| Compound | Space group | System | Functional | Result |
|---|---|---|---|---|
| NiW2B2 | Immm | - | PET-OMAD-S (machine-learned potential) | bulk modulus B_0 315 GPa |
| SnCdK2S4 | I-4 | P = 2 GPa | r²SCAN | V/N 27 Å3/atom |